r2SCAN predicts that substitutional V on the Al sublattice at an anti-phase boundary on (110) in RhAl (space group Pm-3m) (with a shift of 1/2[1-11], after sliding sideways from the ideal structure) (remark: not checked against measurements; the guest's magnetic state differs between sites) has a ΔE_seg (site adjacent to the fault plane, nearest position, negative = segregation favored) of -0.326 eV.
PBEsol on r2SCAN geometries gives Ag replacing Pt at the peak of the γ-surface path for a 1/6[11-2] displacement on (111) in Pt (space group Fm-3m) (remark: not checked against measurements) a ΔE_seg (site adjacent to the fault plane, nearest position, negative = segregation favored) of -0.058 eV.
BEEF-vdW on rescaled rev-vdW-DF2 geometries gives I_Si in RhSi(011) (MnP type, Si termination, depth 1.4 Å) (axes b < a < c) (remark: the same calculation in rev-vdW-DF2 missed its lab check on pure metals; metastable, as the impurity lies over 1 eV lower away from the site; reference state: a whole plane shifted sideways, so it may depend on the slab's size) a solute segregation energy (zero at the corresponding site 4.2 Å deep, negative where this site is more stable) of -0.18 eV.
PBEsol on r2SCAN geometries gives Ta_Al at the (110) APB in RuAl (space group Pm-3m) (with a shift of 1/2[1-11], after sliding sideways from the ideal structure) (remark: not checked against measurements) a ΔE_seg (site adjacent to the fault plane, nearest position, negative = segregation favored) of 0.212 eV and a ΔE_seg (most favorable site near the fault, negative = segregation favored) of 0.002 eV.
RPBE on rescaled r2SCAN geometries (VASP) gives Re_Ru at the (111) intrinsic stacking fault in Ru (space group Fm-3m) (remark: not checked against measurements) a ΔE_seg (site adjacent to the fault plane, nearest position, negative = segregation favored) of -0.046 eV.
HSE06 on r2SCAN geometries (VASP) predicts that As on In's site at the intrinsic stacking fault on (111) in InAs (space group F-43m) (charge 0) (remark: not checked against measurements) has a ΔE_seg (site adjacent to the fault plane, nearest position, negative = segregation favored) of -0.051 eV.
PBEsol on r2SCAN geometries predicts that Ti replacing Mo at the peak of the γ-surface path for a 1/2[1-11] displacement on (110) in Mo (space group Im-3m) (remark: not checked against measurements) has a ΔE_seg (site adjacent to the fault plane, nearest position, negative = segregation favored) of 0.064 eV and a ΔE_seg (most favorable site near the fault, negative = segregation favored) of 0.022 eV.
r2SCAN+rVV10 on rescaled rev-vdW-DF2 geometries predicts that Nb in place of one Si atom 0.6 Å below the Co/Si-terminated CoSi(100) surface (remark: the same calculation in rev-vdW-DF2 missed its lab check on pure metals; the slab may have a lower magnetic state) has a solute segregation energy (zero at the corresponding site 4.4 Å deep, negative where this site is more stable) of -0.67 eV.
PBEsol on r2SCAN geometries gives Sb substituting for N at the I2 intrinsic stacking fault on (0001) in GaN (space group P6_3mc) (charge 0) (remark: not checked against measurements) a ΔE_seg (site adjacent to the fault plane, nearest position, negative = segregation favored) of -0.108 eV.
r2SCAN gives Te substituting for N at the I2 intrinsic stacking fault on (0001) in AlN (space group P6_3mc) (charge +1) (remark: not checked against measurements) a dopant segregation energy at the site closest to the fault plane, taken from the side of the polar fault with the lower dopant energy, negative values meaning segregation is favored of -0.156 eV.
PBEsol on rescaled r2SCAN geometries (VASP) predicts that Ti_Ga at the (110) APB in GaP (space group F-43m) (after sliding sideways from the ideal structure, charge +1) (remark: not checked against measurements) has a ΔE_seg (site adjacent to the fault plane, nearest position, negative = segregation favored) of 0.648 eV and a ΔE_seg (most favorable site near the fault, negative = segregation favored) of -0.072 eV.
PBEsol on r2SCAN geometries gives In solute atom at an Rh lattice site, coherent TB on (111), in Rh (space group Fm-3m) (remark: not checked against measurements) a ΔE_seg (site adjacent to the fault plane, nearest position, negative = segregation favored) of -0.061 eV and a ΔE_seg (most favorable site near the fault, negative = segregation favored) of -0.044 eV.
r2SCAN (VASP) gives Pd_Sc at the (111) APB in Al3Sc (space group Pm-3m) (with a shift of 1/2[1-10]) (remark: not checked against measurements; the reference site may not be converged; a lower structure may be missing) a ΔE_seg (site adjacent to the fault plane, nearest position, negative = segregation favored) of -0.720 eV and a change in the fault energy per 1% of sites (of the Sc sites, estimated for a dilute random solution) of -8.3 mJ/m².
r2SCAN gives Se on Au's site at the top of the slip by 1/6[11-2] on (111) in Au (space group Fm-3m) (remark: not checked against measurements) a ΔE_seg (site adjacent to the fault plane, nearest position, negative = segregation favored) of -0.123 eV and a change in fault energy per 1% of sites, estimated for a dilute random solid solution of -4.6 mJ/m².
r2SCAN predicts that Zn on Ga's site at the intrinsic stacking fault on (111) in GaSb (space group F-43m) (charge -1) (remark: not checked against measurements) has a dopant segregation energy at the site closest to the fault plane, taken from the side of the polar fault with the lower dopant energy, negative values meaning segregation is favored of 0.028 eV and a dopant segregation energy at the most favorable site near the fault, taken from the side of the polar fault with the lower dopant energy, negative values meaning segregation is favored of 0.015 eV.
HSE06 on r2SCAN geometries predicts that Sc_B at the (111) intrinsic stacking fault in BN (space group F-43m) (charge 0) (remark: not checked against measurements) has a ΔE_seg (site adjacent to the fault plane, nearest position, negative = segregation favored) of -0.714 eV.
r2SCAN (VASP) predicts that Ge on Ga's site at the coherent twin boundary on (111) in GaAs (space group F-43m) (a rotation twin, charge +1) (remark: not checked against measurements; uncertain by about 0.005 eV from the potential step across the fault) has a dopant segregation energy at the site closest to the fault plane, taken from the side of the polar fault with the lower dopant energy, negative values meaning segregation is favored of -0.007 eV and a dopant segregation energy at the most favorable site near the fault, taken from the side of the polar fault with the lower dopant energy, negative values meaning segregation is favored of -0.008 eV.
PBEsol on r2SCAN geometries gives the Ir vacancy at the top of the slip by 1/6[11-2] on (111) in Ir (space group Fm-3m) (remark: not checked against measurements) a ΔE_seg (site adjacent to the fault plane, nearest position, negative = segregation favored) of -0.145 eV.
r2SCAN predicts that Mo replacing Ti at the peak of the γ-surface path for a 1/2[1-10] displacement on (110) in TiN (space group Fm-3m) (remark: not checked against measurements) has a ΔE_seg (site adjacent to the fault plane, nearest position, negative = segregation favored) of -0.372 eV.
PBEsol on rescaled r2SCAN geometries (VASP) predicts that As on Al's site at the intrinsic stacking fault on (111) in AlSb (space group F-43m) (charge 0) (remark: not checked against measurements) has a ΔE_seg (site adjacent to the fault plane, nearest position, negative = segregation favored) of -0.129 eV.
HSE06 on r2SCAN geometries gives Se on Te's site at the intrinsic stacking fault on (111) in ZnTe (space group F-43m) (charge 0) (remark: not checked against measurements) a ΔE_seg (site adjacent to the fault plane, nearest position, negative = segregation favored) of 0.009 eV and a ΔE_seg (most favorable site near the fault, negative = segregation favored) of 0.004 eV.
HSE06 on r2SCAN geometries (VASP) gives Se on Si's site at the double Shockley stacking fault (6,2) on (0001) in SiC (space group P63mc) (4H polytype, Zhdanov numbers counted towards the Si face, charge 0) (remark: not checked against measurements; a lower structure may be missing) an E_seg (site nearest the SF plane vs. bulk k site, negative = bound) of 0.040 eV and a segregation energy at the most favorable site near the fault (relative to the bulk cubic site, negative if bound) of 0.026 eV.
PBEsol on rescaled r2SCAN geometries (VASP) predicts that Nb on Al's site at the intrinsic stacking fault on (111) in Al (space group Fm-3m) (remark: not checked against measurements; the reference site may not be converged) has a ΔE_seg (site adjacent to the fault plane, nearest position, negative = segregation favored) of -0.064 eV.
r2SCAN predicts that Sb replacing W at the peak of the γ-surface path for a 1/2[1-11] displacement on (110) in W (space group Im-3m) (remark: not checked against measurements) has a ΔE_seg (site adjacent to the fault plane, nearest position, negative = segregation favored) of -1.148 eV and a change in fault energy per 1% of sites, estimated for a dilute random solid solution of -48.3 mJ/m².